Q: What does DFT (PBEsol) give for delta-CsPbI3 [Pnma] (+1.2% shear strain between [001] and [010])?
A: The energy relative to the unstrained cell is 0.140 meV/atom and the shear stress is 0.085 GPa.